DFT results

We ran transition-state theory on rev-vdW-DF2//r2SCAN+rVV10 on (cyclopentadienyl)indium adsorbed on a full inhibitor layer of (dimethylamino)trimethylsilane (bound by SiMe3(NMe2) + H* → SiC3H9* + C2H7N; 2.5 per nm²), less one molecule per cell, on amorphous HfO2 with 6.7 OH per nm² (1.19 nm² cell) (remark: not checked against measurements; one patch of a glass that a learned potential made; with estimated vibrations) and found that its Arrhenius parameter Ea of molecular desorption at 250 °C is 0.50 eV, its log10 k_des (k_des in s⁻¹) for desorption of the intact molecule at 150 °C is 10.1, its log10 k_des (k_des in s⁻¹) for desorption of the intact molecule at 250 °C is 11.3 and its log10 k_des (k_des in s⁻¹) for desorption of the intact molecule at 350 °C is 12.1.